## amorphous HfO2 with 6.7 OH per nm², reaction O-H* + Hf(NMe2)4 → O-Hf(NMe2)3* + HNMe2 (Hf(NMe2)4 = tetrakis(dimethylamido)hafnium) at a full inhibitor layer of butyl(dimethylamino)dimethylsilane (bound by SiMe2(nBu)(NMe2) + H* → SiC6H15* + C2H7N; 2.5 per nm²), less one molecule per cell,, 1.19 nm² cell
r2SCAN+rVV10 results
remark: one patch of a glass that a learned potential made
r‡(H–N) for the reacting atoms: 1.50 Å
r‡(Hf–O) for the reacting atoms: 2.27 Å
r‡(O–H) for the reacting atoms: 1.09 Å
r‡(Hf–N) for the reacting atoms: 2.23 Å